First-principles data

| compound | method | remark | segregation energy from the same defect in bulk WSi2 (negative if bound) [eV] |
|---|---|---|---|
| diffusion of the Si self-interstitial along the (114)[1-10] symmetric tilt grain boundary in C11b WSi2 | RPBE | not checked against measurements | -3.88 |